r2SCAN+rVV10 gives a free-standing (11-20) film of 6 cation layers cut from α (corundum, R-3c) Al2O3 (indexed on a 4.8 × 4.8 × 13.0 Å cell, with 1 × (O replaced by 2 Cl) on each face per 36 Å² cell) (remark: not checked against measurements) a mean cation Bader charge in cation layer 1 (counted from the surface, mean of both faces) of 2.49 e, a mean cation Bader charge in cation layer 2 (counted from the surface, mean of both faces) of 2.52 e and a mean cation Bader charge in cation layer 3 (counted from the surface, mean of both faces) of 2.52 e.
r2SCAN+rVV10 predicts that the 6-cation-layer CeO2(100) slab (fluorite, Fm-3m) in vacuum (ε∥ = +2% (biaxial), no surface passivation) (remark: not checked against measurements) has a mean cation Bader charge in cation layer 1 (counted from the surface, mean of both faces) of 2.33 e, a mean cation Bader charge in cation layer 2 (counted from the surface, mean of both faces) of 2.38 e and a mean cation Bader charge in cation layer 3 (counted from the surface, mean of both faces) of 2.38 e.